According to r2SCAN, an O atom (bonded to 3 In at 2.04 to 2.11 Å) in low-density non-crystalline InGaZnO4 (mass density 5.53 g/cm³) (melt-quench model no. 2, without defects) (remark: such values missed their lab check; a learned potential made the glass) has a ¹⁷O QCC (C_Q) of 5.08 MHz and an EFG asymmetry parameter η of 0.75.